[r2SCAN] pyrochlore Ca2Ir2O7: density = 7.24 g/cm³, energy above competing phases = -13 meV/atom, cohesive energy = 5.28 eV/atom, states at Fermi level = 0.44 per eV per atom
[r2SCAN] Be3B2O3N2 [R3m]: density = 3.23 g/cm³, energy above competing phases = 106 meV/atom
[r2SCAN] orthorhombic TiSn3O8 [Cmmm, no. 65]: density = 6.31 g/cm³, energy above competing phases = 26 meV/atom, cohesive energy = 5.31 eV/atom
[r2SCAN+rVV10] monoclinic TlInSe2 [C2/c, no. 15]: density = 6.60 g/cm³, energy above competing phases = 28 meV/atom, cohesive energy = 3.24 eV/atom; vs observed: TlInSe2 (tetragonal, I4/mcm): density = 7.18 g/cm³ (single crystal, 293 K)
[r2SCAN] Fe2PtGe [P4/mmm]: density = 11.58 g/cm³, cohesive energy = 4.89 eV/atom, states at Fermi level = 0.587 per eV per atom
[r2SCAN] hexagonal Cu2Ga [P-62m, no. 189]: density = 8.67 g/cm³, energy above competing phases = 34 meV/atom, cohesive energy = 3.63 eV/atom, states at Fermi level = 0.25 per eV per atom
[r2SCAN+rVV10] Ca3SbTe [P3m1]: density = 3.70 g/cm³, cohesive energy = 3.61 eV/atom, states at Fermi level = 0.361 per eV per atom
[r2SCAN] GdBeBO4 [P1]: density = 5.93 g/cm³, energy above competing phases = 69 meV/atom, cohesive energy = 6.77 eV/atom
[r2SCAN] trigonal Nb4C3Bi2 [P-3m1, no. 164]: density = 9.14 g/cm³, energy above competing phases = 76 meV/atom, cohesive energy = 6.35 eV/atom, states at Fermi level = 0.38 per eV per atom
[r2SCAN] rhombohedral LiCuMg10Zn16Te27 [R3m, no. 160]: density = 4.86 g/cm³, energy above competing phases = 40 meV/atom, cohesive energy = 2.66 eV/atom
[r2SCAN] monoclinic Ta20Si13 [C2/c, no. 15]: density = 12.75 g/cm³, energy above competing phases = 35 meV/atom, cohesive energy = 7.28 eV/atom, states at Fermi level = 0.39 per eV per atom
[r2SCAN+rVV10] InHf3S6 [R-3]: density = 5.43 g/cm³, cohesive energy = 5.69 eV/atom, states at Fermi level = 0.28 per eV per atom